Simulation summary

amorphous In-Ga-O with In:Ga = 1:5, O atom (bonded to 1 In and 2 Ga; 2.83 Å from the defect) at interstitial H (charge -1; as H on metal; nearest metals Ga at 1.5 Å, Ga at 2.7 Å, Ga at 2.9 Å, In at 3.2 Å and Ga at 3.3 Å) by r2SCAN meta-GGA (remark: not checked against measurements; a learned potential made the glass; usually not the lowest form at this charge; includes a lasting rearrangement of the glass; without the cell's charged background, about 0.2 eV higher per unit of positive charge; with the core hole its sign may differ) → initial-state O 1s binding-energy shift (relative to its element's mean in the defect-free film) -0.05 eV, initial-state O 1s binding-energy shift (relative to the same atom without the defect) 0.03 eV
amorphous In-Ga-Zn-O (In:Ga:Zn = 3:2:1), O atom (bonded to 2 In and 1 Ga; 1.71 Å from the defect) at interstitial H (charge -1; as a hydroxyl; nearest metals In at 2.5 Å, In at 2.6 Å, Ga at 2.6 Å, In at 2.6 Å and In at 2.8 Å) by r2SCAN meta-GGA (remark: not checked against measurements; a learned potential made the glass; it may ionize in a larger cell; metals trap two of the electrons, and in HSE06 such forms are almost never as stable as charge +1; without the cell's charged background, about 0.2 eV higher per unit of positive charge; with the core hole its sign may differ) → initial-state O 1s binding-energy shift (relative to its element's mean in the defect-free film) 0.09 eV, initial-state O 1s binding-energy shift (relative to the same atom without the defect) 0.11 eV